* magnesium tantalum oxide MgTa3O8 in Immm, orthorhombic: r²SCAN reflectance contrast between polarisations at 633 nm 3 points, mean interband contribution to Im ε between 800 and 2500 nm 1.3, average C_abs/V of a small sphere in water (λ = 700–1350 nm) 9.4 μm² per μm³, average C_abs/V of a small sphere in water (λ = 400–700 nm) 1.8 μm² per μm³